{"formula": "Ta₄Ga₂C(100) surface", "sg": "Pbam, #55", "case": "10.8 Å thick film", "xc": "r²SCAN+SOC", "work function Φ [eV]": 4.2}
{"formula": "WNi₂(101̄0) surface", "sg": "P6/mmm, #191", "case": "14.0 Å thick film", "xc": "HISS", "work function Φ [eV]": 4.9}
{"formula": "BaAg", "case": "film, in (010) orientation,, ca. 10 Å thick, outermost silver exchanged for copper", "xc": "GGA-PBEsol", "work function Φ [eV]": 2.5}
{"formula": "MgHf₅Ir₆(001) surface", "sg": "Immm, #71", "case": "13.0 Å thick film", "xc": "HSEsol", "work function Φ [eV]": 4.7}